First-principles data

According to r²SCAN+rVV10, for its lowest face, epsilon-OTi has a surface energy of 2.01 J/m² and a work function of 3.54 eV. In experiments on OTi (phase not stated), the work function is 4.7 eV (photoemission spectroscopy).